{"compound": "AlBAs2", "space_group": "Cmm2", "method": "vdW-DF", "remark": "doubtful: it relaxed to a cell whose proportions differ from the given one's by over 8%", "formation enthalpy [eV atom⁻¹]": 0.26}
{"compound": "In4ScYAs5N", "space_group": "P3m1", "method": "PBEsol", "formation enthalpy [eV atom⁻¹]": -0.29}
{"compound": "platinum digermanide", "space_group": "Pnnm", "method": "r2SCAN", "remark": "doubtful: it includes the strain energy of another functional's geometry", "formation enthalpy [eV atom⁻¹]": -0.32}
{"compound": "LaHfNO2", "space_group": "I2_12_12_1", "method": "SevenNet-l3i5 (machine-learned potential)", "formation enthalpy [eV atom⁻¹]": -2.88}